Simulation summary

the reaction HCOOH* → CHOH* + O* on Ir(111) precovered with 1.9 (EtCp) per nm² (1.61 nm² cell) was studied in optB88-vdW//rev-vdW-DF2 (remark: not checked against measurements), where its surface reaction energy ΔE, each adsorbate in its own cell equals 0.24 eV.